Relaxed structures from a DFT study of interstitial Al at the (11-21) twin boundary in WC-type TaN

They can include metastable forms and reference structures, such as a clean host or a free molecule. Learned potentials proposed many of the starting structures, and made any amorphous part.

A periodic cell (1 Al, 88 N and 88 Ta atoms), relaxed in r2SCAN with the first 20 atoms held:
177
Lattice="5.0862 6.4738 0 -5.0862 6.4738 0 0 0 29.3503" pbc="T T T"
N 0 4.417 0
N -2.543 7.654 0
N 2.543 7.654 0
N 0 10.891 0
Ta 1.462 3.144 0.832
Ta -1.081 6.381 0.832
Ta 4.005 6.381 0.832
Ta 1.462 9.618 0.832
N -0.186 1.803 1.523
N -2.729 5.04 1.523
N 2.358 5.04 1.523
N -0.186 8.277 1.523
N 0.186 1.803 27.828
N -2.358 5.04 27.828
N 2.729 5.04 27.828
N 0.186 8.277 27.828
Ta -1.462 3.144 28.518
Ta -4.005 6.381 28.518
Ta 1.081 6.381 28.518
Ta -1.462 9.618 28.518
Ta -1.034 3.814 2.059
Ta -3.578 7.05 2.059
Ta 1.508 7.05 2.059
Ta -1.034 10.287 2.059
N -0.196 5.777 2.726
N -2.739 9.014 2.727
N 2.348 9.014 2.726
N -0.195 12.251 2.727
Ta 1.505 4.508 3.387
Ta -1.039 7.745 3.387
Ta 4.048 7.745 3.386
Ta 1.504 10.982 3.387
N -0.201 3.222 4.034
N -2.745 6.46 4.035
N 2.342 6.459 4.034
N -0.202 9.697 4.035
Ta 1.495 1.947 4.68
Ta -1.048 5.184 4.678
Ta 4.038 5.183 4.679
Ta 1.494 8.42 4.679
N -0.205 0.665 5.328
N -2.749 3.903 5.329
N 2.337 3.903 5.33
N -0.206 7.141 5.329
Ta -1.059 2.628 5.974
Ta -3.602 5.866 5.979
Ta 1.485 5.865 5.977
Ta -1.06 9.105 5.979
N -0.214 4.588 6.623
N -2.76 7.828 6.628
N 2.327 7.826 6.623
N -0.216 11.063 6.628
Ta 1.476 3.312 7.278
Ta -1.068 6.548 7.271
Ta 4.019 6.544 7.27
Ta 1.474 9.784 7.275
N -0.224 2.031 7.912
N -2.77 5.269 7.928
N 2.317 5.267 7.93
N -0.225 8.512 7.919
Ta -1.078 3.987 8.561
Ta -3.621 7.229 8.574
Ta 1.467 7.229 8.567
Ta -1.081 10.472 8.576
N -0.222 5.958 9.195
N -2.79 9.204 9.232
N 2.302 9.188 9.219
N -0.233 12.417 9.224
Ta -1.095 1.408 9.833
Ta -3.626 4.679 9.885
Ta 1.452 4.687 9.9
Ta -1.083 7.918 9.864
N -0.262 3.401 10.487
N -2.803 6.643 10.536
N 2.297 6.635 10.526
N -0.239 9.882 10.492
Ta -1.088 5.393 11.123
Ta 1.426 2.121 11.173
Ta 3.994 5.372 11.203
Ta 1.423 8.584 11.18
N -2.796 4.081 11.818
N -0.24 7.384 11.75
N -0.244 0.814 11.877
N 2.245 4.129 11.903
Ta -1.171 2.751 12.309
Ta -1.138 9.341 12.395
Ta -3.583 6.009 12.549
Ta 1.408 6.036 12.528
N -2.831 8.063 12.987
N 2.291 8.056 13.124
N -0.2 11.272 13.052
Al -0.799 5.194 13.725
Ta 4.021 6.583 13.892
Ta 1.222 9.794 13.915
Ta 1.446 3.297 13.957
N -0.624 3.489 13.964
Ta -1.369 7.464 14.298
N -2.56 5.349 14.623
N 2.703 5.204 14.817
N 0.294 1.744 15.077
N 0.271 8.405 15.147
Ta -3.994 6.377 15.629
Ta 1.112 6.406 15.579
Ta -1.367 9.742 15.628
Ta -1.389 3.024 15.667
N 0.241 4.528 16.298
N -2.252 7.745 16.251
N 2.781 7.704 16.304
N 0.273 10.995 16.288
Ta -1.436 5.773 16.848
Ta 1.12 2.524 16.87
Ta 3.63 5.786 16.86
Ta 1.125 9.015 16.907
N -2.281 3.833 17.526
N 2.789 3.845 17.537
N 0.247 7.049 17.537
N 0.264 0.579 17.569
Ta -1.445 1.857 18.219
Ta -3.986 5.114 18.198
Ta 1.084 5.117 18.177
Ta -1.45 8.353 18.19
N 0.245 3.17 18.839
N -2.287 6.408 18.824
N 2.784 6.404 18.843
N 0.241 9.646 18.846
Ta -1.455 4.464 19.483
Ta -3.996 7.698 19.489
Ta 1.083 7.694 19.491
Ta -1.459 10.941 19.485
N 0.232 5.755 20.132
N -2.309 8.995 20.131
N 2.777 8.996 20.139
N 0.233 12.23 20.14
Ta 1.077 3.812 20.781
Ta -1.464 7.048 20.781
Ta 3.621 7.046 20.788
Ta 1.077 10.286 20.785
N 0.225 1.867 21.432
N -2.317 5.104 21.428
N 2.767 5.103 21.43
N 0.223 8.341 21.432
Ta -1.474 3.161 22.08
Ta -4.017 6.398 22.081
Ta 1.067 6.396 22.08
Ta -1.475 9.634 22.079
N 0.215 4.455 22.727
N -2.328 7.692 22.726
N 2.758 7.692 22.729
N 0.215 10.928 22.728
Ta 1.059 2.51 23.375
Ta -1.484 5.747 23.375
Ta 3.602 5.747 23.376
Ta 1.059 8.984 23.376
N 0.207 0.563 24.023
N -2.337 3.8 24.023
N 2.749 3.799 24.023
N 0.206 7.036 24.023
Ta 1.049 5.096 24.673
Ta -1.494 8.332 24.672
Ta 3.593 8.332 24.673
Ta 1.05 11.569 24.673
N 0.202 3.151 25.315
N -2.341 6.388 25.315
N 2.745 6.388 25.315
N 0.202 9.624 25.315
Ta -1.504 4.452 25.965
Ta -4.047 7.688 25.965
Ta 1.039 7.688 25.965
Ta -1.504 10.925 25.965
N 0.195 5.735 26.625
N -2.348 8.972 26.625
N 2.739 8.972 26.625
N 0.195 12.209 26.625
Ta 1.038 3.785 27.29
Ta -1.505 7.022 27.29
Ta 3.582 7.022 27.29
Ta 1.038 10.259 27.29

A periodic cell (1 Al, 88 N and 88 Ta atoms), relaxed in r2SCAN with the first 20 atoms held:
177
Lattice="5.0862 6.4738 0 -5.0862 6.4738 0 0 0 29.3503" pbc="T T T"
N 0 4.417 0
N -2.543 7.654 0
N 2.543 7.654 0
N 0 10.891 0
Ta 1.462 3.144 0.832
Ta -1.081 6.381 0.832
Ta 4.005 6.381 0.832
Ta 1.462 9.618 0.832
N -0.186 1.803 1.523
N -2.729 5.04 1.523
N 2.358 5.04 1.523
N -0.186 8.277 1.523
N 0.186 1.803 27.828
N -2.358 5.04 27.828
N 2.729 5.04 27.828
N 0.186 8.277 27.828
Ta -1.462 3.144 28.518
Ta -4.005 6.381 28.518
Ta 1.081 6.381 28.518
Ta -1.462 9.618 28.518
Ta -1.038 3.819 2.06
Ta -3.581 7.056 2.06
Ta 1.505 7.056 2.06
Ta -1.038 10.293 2.06
N -0.203 5.786 2.728
N -2.746 9.023 2.728
N 2.34 9.023 2.728
N -0.203 12.259 2.728
Ta 1.495 4.52 3.387
Ta -1.048 7.758 3.388
Ta 4.038 7.757 3.387
Ta 1.495 10.995 3.388
N -0.214 3.238 4.035
N -2.758 6.475 4.037
N 2.329 6.475 4.036
N -0.215 9.712 4.037
Ta 1.48 1.964 4.681
Ta -1.064 5.203 4.68
Ta 4.023 5.202 4.682
Ta 1.479 8.44 4.681
N -0.223 0.686 5.331
N -2.768 3.925 5.333
N 2.32 3.924 5.331
N -0.225 7.163 5.333
Ta -1.08 2.653 5.974
Ta -3.623 5.891 5.983
Ta 1.464 5.89 5.977
Ta -1.08 9.129 5.982
N -0.239 4.618 6.622
N -2.784 7.854 6.634
N 2.303 7.856 6.626
N -0.24 11.092 6.633
Ta 1.451 3.339 7.272
Ta -1.097 6.581 7.276
Ta 3.994 6.576 7.276
Ta 1.446 9.817 7.28
N -0.25 2.062 7.913
N -2.804 5.306 7.935
N 2.292 5.303 7.921
N -0.257 8.544 7.932
Ta -1.109 4.019 8.555
Ta -3.656 7.267 8.589
Ta 1.437 7.274 8.567
Ta -1.109 10.505 8.582
N -0.261 6.002 9.198
N -2.823 9.232 9.24
N 2.267 9.226 9.231
N -0.264 12.463 9.23
Ta -1.127 1.474 9.853
Ta -3.664 4.715 9.9
Ta 1.408 4.71 9.857
Ta -1.133 7.964 9.889
N -0.283 3.462 10.438
N 2.271 6.703 10.474
N -0.284 9.927 10.529
N -2.849 6.702 10.553
Ta -1.152 5.39 11.089
Ta 1.371 2.198 11.206
Ta 3.952 5.403 11.193
Ta 1.396 8.642 11.205
N -0.318 7.409 11.809
N -0.299 0.845 11.883
N -2.84 4.147 11.91
N 2.198 4.164 11.873
Al -1.313 2.403 12.371
Ta 1.371 6.099 12.369
Ta -1.225 9.36 12.449
Ta -3.728 6.091 12.507
N -2.89 8.15 13.045
N 2.249 7.955 13.103
N -0.284 11.307 13.06
Ta -1.289 4.626 13.573
Ta 3.874 6.551 13.94
N 0.406 5.591 13.971
Ta 1.187 9.839 13.956
Ta 1.331 3.522 14.157
Ta -1.281 7.219 14.181
N -2.898 5.484 14.355
N 2.799 5.071 15.009
N 0.308 1.849 15.065
N 0.313 8.297 15.096
Ta -1.282 2.991 15.596
Ta -4.025 6.417 15.615
Ta -1.324 9.622 15.602
Ta 1.188 6.345 15.668
N -2.204 7.668 16.189
N 0.307 10.925 16.238
N 0.319 4.386 16.316
N 2.838 7.636 16.259
Ta 1.186 2.48 16.907
Ta -1.38 5.698 16.85
Ta 3.684 5.712 16.877
Ta 1.175 8.961 16.872
N -2.223 3.771 17.484
N 0.303 6.986 17.548
N 0.3 0.546 17.576
N 2.858 3.772 17.555
Ta -1.406 1.816 18.2
Ta -3.937 5.063 18.17
Ta 1.141 5.051 18.206
Ta -1.393 8.294 18.175
N -2.248 6.358 18.819
N 2.829 6.359 18.847
N 0.292 9.599 18.831
N 0.286 3.117 18.852
Ta -1.418 4.416 19.474
Ta -3.955 7.651 19.491
Ta 1.127 7.654 19.486
Ta -1.41 10.888 19.487
N 0.269 5.712 20.136
N -2.267 8.948 20.13
N 2.815 8.953 20.13
N 0.274 12.185 20.13
Ta 1.113 3.77 20.787
Ta -1.429 7.008 20.776
Ta 3.655 7.008 20.784
Ta 1.114 10.248 20.775
N 0.257 1.831 21.431
N -2.286 5.068 21.423
N 2.801 5.067 21.43
N 0.257 8.306 21.426
Ta -1.446 3.128 22.076
Ta -3.988 6.363 22.078
Ta 1.097 6.364 22.079
Ta -1.444 9.6 22.078
N 0.24 4.426 22.726
N -2.301 7.662 22.724
N 2.784 7.663 22.725
N 0.242 10.899 22.724
Ta 1.083 2.483 23.375
Ta -1.461 5.721 23.372
Ta 3.626 5.72 23.374
Ta 1.083 8.958 23.372
N 0.227 0.539 24.021
N -2.316 3.777 24.02
N 2.77 3.776 24.021
N 0.226 7.014 24.02
Ta 1.066 5.076 24.672
Ta -1.476 8.313 24.671
Ta 3.61 8.313 24.671
Ta 1.067 11.55 24.671
N 0.216 3.135 25.314
N -2.327 6.372 25.313
N 2.759 6.372 25.313
N 0.216 9.609 25.313
Ta -1.493 4.439 25.964
Ta -4.036 7.675 25.965
Ta 1.05 7.676 25.964
Ta -1.493 10.912 25.965
N 0.203 5.726 26.624
N -2.34 8.963 26.624
N 2.746 8.963 26.624
N 0.203 12.199 26.624
Ta 1.044 3.779 27.288
Ta -1.499 7.016 27.288
Ta 3.587 7.016 27.288
Ta 1.044 10.252 27.288

A periodic cell (88 N and 88 Ta atoms), relaxed in r2SCAN with the first 20 atoms held:
176
Lattice="5.0862 6.4738 0 -5.0862 6.4738 0 0 0 29.3503" pbc="T T T"
N 0 4.417 0
N -2.543 7.654 0
N 2.543 7.654 0
N 0 10.891 0
Ta 1.462 3.144 0.832
Ta -1.081 6.381 0.832
Ta 4.005 6.381 0.832
Ta 1.462 9.618 0.832
N -0.186 1.803 1.523
N -2.729 5.04 1.523
N 2.358 5.04 1.523
N -0.186 8.277 1.523
N 0.186 1.803 27.828
N -2.358 5.04 27.828
N 2.729 5.04 27.828
N 0.186 8.277 27.828
Ta -1.462 3.144 28.518
Ta -4.005 6.381 28.518
Ta 1.081 6.381 28.518
Ta -1.462 9.618 28.518
Ta -1.039 3.832 2.074
Ta -3.582 7.069 2.075
Ta 1.504 7.069 2.075
Ta -1.039 10.306 2.074
N -0.207 5.805 2.745
N -2.751 9.042 2.745
N 2.336 9.042 2.745
N -0.207 12.279 2.745
Ta 1.492 4.547 3.406
Ta -1.051 7.784 3.406
Ta 4.035 7.784 3.406
Ta 1.492 11.021 3.406
N -0.22 3.272 4.062
N -2.763 6.509 4.063
N 2.323 6.509 4.063
N -0.22 9.746 4.062
Ta 1.473 2.008 4.713
Ta -1.069 5.244 4.711
Ta 4.017 5.244 4.712
Ta 1.473 8.481 4.712
N -0.232 0.737 5.369
N -2.776 3.974 5.366
N 2.311 3.974 5.368
N -0.231 7.21 5.367
Ta -1.088 2.708 6.019
Ta -3.632 5.947 6.019
Ta 1.457 5.945 6.019
Ta -1.088 9.184 6.019
N -0.249 4.681 6.67
N -2.795 7.92 6.675
N 2.293 7.917 6.676
N -0.252 11.155 6.674
Ta 1.437 3.411 7.328
Ta 3.979 6.648 7.328
Ta -1.105 6.652 7.323
Ta 1.437 9.884 7.322
N -0.274 2.141 7.991
N -2.813 5.384 7.97
N 2.275 5.381 7.984
N -0.264 8.615 7.982
Ta -1.124 4.108 8.624
Ta -3.673 7.358 8.642
Ta 1.436 7.359 8.639
Ta -1.132 10.582 8.634
N -0.255 6.105 9.248
N 2.238 2.851 9.305
N 2.271 9.316 9.303
N -0.292 12.565 9.279
Ta -3.698 4.812 9.914
Ta 1.387 4.802 9.944
Ta -1.142 8.057 9.941
Ta -1.115 1.577 9.963
N -0.334 3.583 10.6
N -2.869 6.809 10.583
N 2.262 6.829 10.576
N -0.306 10.011 10.59
Ta -1.207 5.54 11.126
Ta 1.298 2.284 11.315
Ta 3.941 5.494 11.264
Ta 1.417 8.798 11.323
N -0.257 0.857 11.879
N 2.205 4.249 11.937
N -2.962 4.315 11.867
N -0.303 7.49 11.911
Ta -3.76 6.176 12.539
Ta 1.452 6.25 12.493
Ta -1.232 9.407 12.517
Ta -1.235 3.878 13.051
N -2.817 8.187 13.061
N 2.435 8.397 13.141
N -0.254 11.423 13.104
N 0.245 5.342 13.766
Ta 3.784 6.731 14.017
Ta 1.313 3.457 14.147
Ta -1.272 6.82 14.07
Ta 1.189 9.962 14.06
N -2.194 4.913 14.798
N 0.314 1.727 14.98
N 2.853 4.978 14.953
N 0.294 8.179 14.951
Ta -3.857 6.23 15.494
Ta 1.197 6.194 15.513
Ta -1.3 9.471 15.52
Ta -1.3 2.935 15.558
N -2.181 7.512 16.097
N 2.883 7.502 16.103
N 0.359 10.772 16.102
N 0.345 4.261 16.205
Ta 1.192 2.341 16.815
Ta -1.36 5.577 16.783
Ta 3.723 5.597 16.778
Ta 1.185 8.815 16.783
N -2.215 3.653 17.461
N -4.756 6.891 17.465
N 0.326 6.881 17.463
N -2.206 10.133 17.47
Ta 1.167 4.949 18.116
Ta -1.37 8.182 18.106
Ta 3.707 8.181 18.119
Ta 1.172 11.425 18.095
N 0.306 3.018 18.778
N -2.231 6.255 18.757
N 2.853 6.261 18.764
N 0.313 9.499 18.758
Ta -1.396 4.32 19.416
Ta -3.935 7.554 19.416
Ta 1.149 7.557 19.414
Ta -1.392 10.795 19.411
N 0.29 5.625 20.07
N -2.25 8.86 20.068
N 2.834 8.861 20.069
N 0.292 12.097 20.064
Ta 1.131 3.69 20.723
Ta -1.411 6.928 20.719
Ta 3.674 6.927 20.721
Ta 1.13 10.166 20.717
N 0.273 1.756 21.376
N -2.271 4.995 21.373
N 2.816 4.995 21.374
N 0.273 8.232 21.373
Ta -1.431 3.06 22.028
Ta -3.973 6.296 22.027
Ta 1.112 6.297 22.027
Ta -1.43 9.534 22.026
N 0.255 4.365 22.681
N -2.288 7.602 22.68
N 2.798 7.602 22.681
N 0.255 10.839 22.679
Ta 1.094 2.43 23.333
Ta -1.449 5.668 23.332
Ta 3.637 5.667 23.332
Ta 1.094 8.905 23.331
N 0.237 0.494 23.986
N -2.306 3.731 23.986
N 2.78 3.731 23.986
N 0.237 6.968 23.986
Ta 1.075 5.036 24.639
Ta -1.467 8.273 24.639
Ta 3.618 8.273 24.639
Ta 1.076 11.51 24.639
N 0.222 3.103 25.286
N -2.321 6.339 25.286
N 2.766 6.339 25.286
N 0.223 9.576 25.286
Ta -1.488 4.413 25.945
Ta -4.031 7.65 25.945
Ta 1.055 7.65 25.944
Ta -1.488 10.886 25.945
N 0.208 5.707 26.608
N -2.335 8.944 26.608
N 2.751 8.944 26.608
N 0.208 12.181 26.608
Ta 1.05 3.765 27.271
Ta -1.494 7.002 27.271
Ta 3.593 7.002 27.271
Ta 1.049 10.239 27.271

A periodic cell (88 N and 88 Ta atoms), relaxed in r2SCAN with the first 20 atoms held:
176
Lattice="5.0862 6.4738 0 -5.0862 6.4738 0 0 0 29.3503" pbc="T T T"
N 0 4.417 0
N -2.543 7.654 0
N 2.543 7.654 0
N 0 10.891 0
Ta 1.462 3.144 0.832
Ta -1.081 6.381 0.832
Ta 4.005 6.381 0.832
Ta 1.462 9.618 0.832
N -0.186 1.803 1.523
N -2.729 5.04 1.523
N 2.358 5.04 1.523
N -0.186 8.277 1.523
N 0.186 1.803 27.828
N -2.358 5.04 27.828
N 2.729 5.04 27.828
N 0.186 8.277 27.828
Ta -1.462 3.144 28.518
Ta -4.005 6.381 28.518
Ta 1.081 6.381 28.518
Ta -1.462 9.618 28.518
Ta -1.03 3.809 2.061
Ta -3.573 7.046 2.061
Ta 1.513 7.046 2.061
Ta -1.03 10.283 2.061
N -0.186 5.77 2.728
N -2.729 9.007 2.728
N 2.357 9.007 2.729
N -0.187 12.243 2.728
Ta 1.517 4.499 3.39
Ta -1.025 7.735 3.39
Ta 4.06 7.735 3.389
Ta 1.517 10.972 3.39
N -0.185 3.21 4.037
N -2.728 6.446 4.038
N 2.358 6.447 4.039
N -0.185 9.684 4.039
Ta 1.514 1.93 4.682
Ta -1.028 5.169 4.684
Ta 4.058 5.168 4.684
Ta 1.514 8.406 4.686
N -0.182 0.646 5.334
N -2.727 3.884 5.336
N 2.364 3.885 5.331
N -0.181 7.122 5.336
Ta -1.033 2.606 5.979
Ta -3.575 5.844 5.984
Ta 1.514 5.848 5.984
Ta -1.029 9.082 5.983
N -0.183 4.569 6.625
N -2.728 7.799 6.628
N 2.357 7.804 6.638
N -0.182 11.04 6.633
Ta 1.513 3.281 7.268
Ta -1.034 6.522 7.28
Ta 4.051 6.523 7.285
Ta 1.51 9.758 7.288
N -0.196 1.995 7.923
N -2.737 5.24 7.935
N 2.362 5.248 7.925
N -0.182 8.474 7.936
Ta -1.034 3.957 8.559
Ta -3.587 7.191 8.578
Ta 1.515 7.21 8.599
Ta -1.029 10.433 8.577
N -0.183 5.923 9.218
N -2.731 9.155 9.21
N -0.194 12.395 9.228
N 2.357 9.155 9.27
Ta 1.506 4.643 9.848
Ta -1.037 1.415 9.904
Ta -3.573 4.634 9.908
Ta -1.037 7.856 9.884
N -0.163 3.381 10.39
N -2.749 6.59 10.541
N -0.179 9.83 10.504
N 2.335 6.626 10.56
Ta 1.432 2.098 11.106
Ta -1.012 5.233 11.146
Ta 4.036 5.331 11.181
Ta 1.5 8.555 11.275
N -0.218 0.742 11.832
N 2.362 4.068 11.757
N -0.222 7.286 11.816
N -2.779 4.1 11.981
Ta -1.147 9.275 12.357
Ta -3.664 6.037 12.489
Ta 1.46 5.978 12.524
N 0.153 4.474 12.815
N -2.885 8.084 12.941
N -0.222 11.212 13.072
N 2.169 7.905 13.215
Ta -1.477 4.604 13.768
Ta 3.899 6.69 13.765
Ta 1.384 3.272 13.896
Ta 1.219 9.661 13.857
Ta -1.342 7.351 14.21
N -2.871 5.832 14.424
N 2.504 5.274 14.615
N 0.229 1.942 14.991
N 0.175 8.421 15.164
Ta -4.164 6.524 15.615
Ta 1.03 6.458 15.578
Ta -1.422 9.789 15.557
Ta -1.376 3.05 15.715
N -2.295 7.835 16.206
N 0.199 4.551 16.303
N 2.675 7.737 16.32
N 0.179 11.073 16.264
Ta -1.482 5.784 16.812
Ta 3.55 5.838 16.839
Ta 1.098 2.604 16.872
Ta 1.058 9.063 16.89
N -2.329 3.867 17.515
N 2.753 3.887 17.499
N 0.187 7.09 17.538
N 0.19 0.652 17.576
Ta -4.048 5.166 18.165
Ta 1.038 5.157 18.177
Ta -1.499 8.392 18.16
Ta 3.577 8.37 18.217
N 0.202 3.215 18.839
N 2.733 6.442 18.84
N -2.349 6.455 18.809
N 0.192 9.69 18.827
Ta -1.506 4.503 19.467
Ta -4.042 7.738 19.48
Ta 1.032 7.733 19.482
Ta -1.502 10.977 19.47
N 0.186 5.79 20.126
N -2.349 9.031 20.117
N 2.731 9.03 20.134
N 0.188 12.264 20.125
Ta 1.038 3.844 20.773
Ta -1.508 7.08 20.768
Ta 3.579 7.077 20.782
Ta 1.036 10.32 20.771
N 0.188 1.897 21.424
N -2.356 5.133 21.418
N 2.731 5.13 21.422
N 0.185 8.371 21.422
Ta -1.509 3.188 22.072
Ta -4.051 6.424 22.071
Ta 1.033 6.423 22.073
Ta -1.508 9.66 22.07
N 0.184 4.479 22.721
N -2.357 7.716 22.719
N 2.727 7.716 22.723
N 0.185 10.952 22.72
Ta 1.033 2.531 23.369
Ta -1.511 5.769 23.367
Ta 3.576 5.767 23.369
Ta 1.032 9.005 23.368
N 0.183 0.581 24.018
N -2.361 3.818 24.017
N 2.726 3.817 24.017
N 0.182 7.055 24.017
Ta 1.03 5.111 24.668
Ta -1.513 8.348 24.667
Ta 3.573 8.348 24.668
Ta 1.03 11.585 24.667
N 0.185 3.163 25.312
N -2.358 6.4 25.311
N 2.728 6.4 25.312
N 0.185 9.637 25.312
Ta -1.516 4.462 25.961
Ta -4.059 7.699 25.961
Ta 1.027 7.699 25.961
Ta -1.516 10.935 25.961
N 0.187 5.743 26.623
N -2.356 8.98 26.623
N 2.73 8.98 26.623
N 0.187 12.217 26.623
Ta 1.032 3.791 27.289
Ta -1.511 7.028 27.289
Ta 3.576 7.028 27.289
Ta 1.032 10.265 27.289

A periodic cell (1 Al, 88 N and 88 Ta atoms), relaxed in r2SCAN with the first 20 atoms held:
177
Lattice="5.0862 6.4738 0 -5.0862 6.4738 0 0 0 29.3503" pbc="T T T"
N 0 4.417 0
N -2.543 7.654 0
N 2.543 7.654 0
N 0 10.891 0
Ta 1.462 3.144 0.832
Ta -1.081 6.381 0.832
Ta 4.005 6.381 0.832
Ta 1.462 9.618 0.832
N -0.186 1.803 1.523
N -2.729 5.04 1.523
N 2.358 5.04 1.523
N -0.186 8.277 1.523
N 0.186 1.803 27.828
N -2.358 5.04 27.828
N 2.729 5.04 27.828
N 0.186 8.277 27.828
Ta -1.462 3.144 28.518
Ta -4.005 6.381 28.518
Ta 1.081 6.381 28.518
Ta -1.462 9.618 28.518
Ta -1.027 3.802 2.063
Ta -3.571 7.039 2.063
Ta 1.516 7.039 2.062
Ta -1.027 10.276 2.062
N -0.18 5.759 2.73
N -2.723 8.996 2.729
N 2.363 8.996 2.73
N -0.18 12.233 2.73
Ta 1.526 4.483 3.392
Ta -1.017 7.719 3.393
Ta 4.069 7.72 3.393
Ta 1.526 10.957 3.393
N -0.174 3.19 4.042
N -2.716 6.426 4.042
N 2.37 6.427 4.041
N -0.173 9.664 4.041
Ta -1.015 5.144 4.688
Ta -3.558 8.38 4.687
Ta 1.529 8.381 4.688
Ta -1.014 11.618 4.687
N -0.166 0.62 5.339
N -2.708 3.856 5.339
N 2.377 3.856 5.336
N -0.165 7.093 5.338
Ta -1.012 2.576 5.99
Ta -3.555 5.812 5.988
Ta 1.531 5.813 5.986
Ta -1.012 9.049 5.986
N -0.164 4.528 6.638
N -2.706 7.763 6.635
N 2.382 7.767 6.638
N -0.16 11.003 6.634
Ta 1.533 3.241 7.282
Ta -1.009 6.478 7.287
Ta 4.079 6.482 7.289
Ta 1.536 9.717 7.288
N -0.16 1.958 7.944
N -2.703 5.192 7.939
N 2.385 5.199 7.926
N -0.157 8.429 7.935
Ta -1.009 3.909 8.593
Ta -3.55 7.146 8.588
Ta 1.537 7.152 8.583
Ta -1 10.381 8.575
N -0.162 5.867 9.233
N -2.7 9.096 9.223
N -0.151 12.344 9.23
N 2.388 9.099 9.252
Ta -0.996 1.353 9.909
Ta -3.542 4.573 9.889
Ta 1.544 4.572 9.858
Ta -1.003 7.814 9.884
N -2.702 6.52 10.524
N 2.396 6.549 10.504
N -0.152 9.757 10.532
N -0.161 3.286 10.571
Ta 1.539 2.015 11.18
Ta -1.004 5.242 11.201
Ta 4.085 5.238 11.157
Ta 1.547 8.488 11.214
N 2.411 4.011 11.721
N -0.158 7.211 11.83
N -0.155 0.734 11.858
N -2.698 3.941 11.893
Ta 1.539 5.902 12.373
Ta -3.543 5.88 12.503
Ta -1.052 9.178 12.486
Ta -0.983 2.679 12.611
N -2.615 7.746 12.949
N -0.168 11.126 13.04
N -0.181 4.757 13.071
N 2.356 7.851 13.174
Ta 4.118 6.476 13.791
Ta -1.075 6.583 13.775
Ta 1.435 9.84 13.802
Al 1.489 2.41 13.934
N -0.172 8.57 14.396
N -2.57 5.261 14.66
N -0.106 1.843 14.766
Ta 0.927 4.729 14.809
N 2.847 5.377 14.894
Ta 1.425 7.241 15.036
Ta -1.544 9.846 15.514
Ta -1.597 3.2 15.618
Ta -4.044 6.435 15.588
N -2.41 7.891 16.173
N 0.148 11.1 16.299
N 2.744 7.924 16.431
N -0.041 4.401 16.451
Ta -1.492 5.897 16.771
Ta 3.547 5.908 16.847
Ta 0.983 2.592 16.875
Ta 1.012 9.169 16.912
N 0.16 0.676 17.522
N -2.407 3.957 17.539
N 2.678 3.953 17.501
N 0.132 7.211 17.522
Ta 0.972 5.236 18.131
Ta -1.546 8.462 18.121
Ta -1.533 1.985 18.232
Ta -4.078 5.221 18.179
N 0.166 3.264 18.836
N -2.38 6.515 18.788
N 2.685 6.502 18.819
N 0.133 9.746 18.835
Ta 1.012 1.312 19.475
Ta -1.541 4.571 19.459
Ta 3.531 4.559 19.457
Ta 0.984 7.793 19.461
N 0.158 5.844 20.102
N -2.386 9.083 20.103
N 2.695 9.091 20.132
N 0.155 12.316 20.121
Ta 1.005 3.893 20.76
Ta -1.539 7.132 20.757
Ta 3.546 7.124 20.777
Ta 1.003 10.367 20.769
N 0.161 1.942 21.419
N -2.384 5.18 21.413
N 2.698 5.176 21.412
N 0.154 8.415 21.413
Ta -1.536 3.23 22.066
Ta -4.077 6.465 22.067
Ta 1.005 6.465 22.063
Ta -1.537 9.701 22.061
N 0.161 4.515 22.711
N -2.381 7.752 22.711
N 2.704 7.752 22.717
N 0.16 10.988 22.715
Ta 1.012 2.564 23.363
Ta -1.531 5.802 23.361
Ta 3.554 5.8 23.364
Ta 1.01 9.037 23.363
N 0.165 0.609 24.014
N -2.378 3.846 24.013
N 2.708 3.846 24.011
N 0.165 7.083 24.011
Ta 1.014 5.135 24.663
Ta -1.529 8.372 24.663
Ta 3.557 8.372 24.665
Ta 1.015 11.609 24.664
N 0.172 3.183 25.308
N -2.371 6.42 25.308
N 2.715 6.419 25.309
N 0.172 9.656 25.308
Ta -1.526 4.478 25.958
Ta -4.069 7.714 25.958
Ta 1.017 7.714 25.958
Ta -1.526 10.951 25.958
N 0.18 5.755 26.62
N -2.363 8.992 26.62
N 2.723 8.991 26.621
N 0.18 12.228 26.621
Ta 1.028 3.799 27.288
Ta -1.516 7.036 27.288
Ta 3.571 7.036 27.288
Ta 1.028 10.273 27.288
